Calculated properties

Crystal; Functional; Remark; Theoretical band gap [eV]
tetragonal Ho2Ge2O7; HSE06 hybrid DFT; 4f levels left out; 5.77